We ran DFT-r2SCAN on ordered In0.5Al0.5Se [C2/m] (remark: without LO-TO splitting) and found that its highest phonon wavenumber at q = 0 (without LO–TO splitting) is 445 cm-1.

When hexagonal close-packed Ru is calculated with vdW-DF3-opt2 (remark: without LO-TO splitting), the highest phonon wavenumber at q = 0 (without LO–TO splitting) is 261 cm-1.

We ran DFT-r2SCAN on CaHfSiO5 [C2/c] (remark: without LO-TO splitting) and found that its highest phonon wavenumber at q = 0 (without LO–TO splitting) is 982 cm-1.

We ran DFT-PBEsol on Rh2Mo [P6_3/mmc] (remark: without LO-TO splitting) and found that its highest phonon wavenumber at q = 0 (without LO–TO splitting) is 238 cm-1.

We ran DFT-PBEsol on Li3NbSe3Te [R3m] (remark: without LO-TO splitting) and found that its highest phonon wavenumber at q = 0 (without LO–TO splitting) is 406 cm-1.

When Ba2GeO4 [I4/mmm] is calculated with DFT-r2SCAN (remark: without LO-TO splitting), the highest phonon wavenumber at q = 0 (without LO–TO splitting) is 535 cm-1.

When BaPtSe6 [P-1] is calculated with DFT-PBEsol (remark: without LO-TO splitting), the highest phonon wavenumber at q = 0 (without LO–TO splitting) is 240 cm-1.

When ordered Al0.5In0.5Pt [Pmm2] is calculated with DFT-PBEsol (remark: without LO-TO splitting), the highest phonon wavenumber at q = 0 (without LO–TO splitting) is 314 cm-1.

When Al2ScN3 [I-4m2] (pressurized to 5 GPa) is calculated with DFT-PBEsol (remark: without LO-TO splitting), the highest phonon wavenumber at q = 0 (without LO–TO splitting) is 766 cm-1.

We ran DFT-PBEsol on CdHg2Te3 [Imm2] (remark: without LO-TO splitting) and found that its highest phonon wavenumber at q = 0 (without LO–TO splitting) is 148 cm-1.

When PdO2 [R-3m] (lattice parameters set to NiO2 values) is calculated with rVV10 (remark: without LO-TO splitting), the highest phonon wavenumber at q = 0 (without LO–TO splitting) is 607 cm-1.

When HgNaKF6 [P312] is calculated with DFT-r2SCAN (remark: without LO-TO splitting), the highest phonon wavenumber at q = 0 (without LO–TO splitting) is 454 cm-1.